Calculated properties

We ran r2SCAN meta-GGA on CuAu2PS4 [P1] and found that its bulk modulus is 31 GPa.
When Y2Ni3Si [P63/mmc] is calculated with r2SCAN meta-GGA, the bulk modulus is 126 GPa.
When SrMg2Pt [Cmcm] is calculated with r2SCAN meta-GGA, the bulk modulus is 44 GPa.
When Ta2Nb3In [P4/mmm] is calculated with r2SCAN meta-GGA, the bulk modulus is 168 GPa.
We ran r2SCAN meta-GGA on Ir3InAl2 [P4/mmm] and found that its bulk modulus is 226 GPa.
When NaCl-type HoSb is calculated with r2SCAN+rVV10, the bulk modulus is 68 GPa.
When VMn2B4 [Immm] is calculated with r2SCAN meta-GGA, the bulk modulus is 256 GPa.
When Ba2Ir4Sn3Sb [P-4m2] is calculated with r2SCAN meta-GGA, the bulk modulus is 108 GPa.